First-principles data

Formula, Symmetry, System, Theory, Result
trigonal CoNi2Si6, P-3m1, -, DFT (PBEsol), average DOS within approximately ±0.2 eV of the Fermi level 0.177 states/eV per atom
tetragonal Ni2TlS2, I4/mmm, "(101) slab, 3.6-Å-thick slab", DFT-LDA, average DOS within approximately ±0.2 eV of the Fermi level 0.663 states/eV per atom
trigonal AuCdSn2, P-3m1, "(10-10) slab, 15.6-Å-thick slab", DFT (PBEsol), average DOS within approximately ±0.2 eV of the Fermi level 0.376 states/eV per atom
hcp Ni, P63/mmc, "(0001) surface, 22.1 Å film", DFT-LDA, average DOS within approximately ±0.2 eV of the Fermi level 2.042 states/eV per atom; spin polarisation near the Fermi level -82.50 %; maximum local spin moment 0.640 μB